Computed values

[PET-OMat-S (machine-learned potential)] Ga3As2Sb (R3), neutral missing Ga atom (VGa) (site 4 of 4), relative to the pure elements, supercell of 24 atoms: E_form = 2.6 eV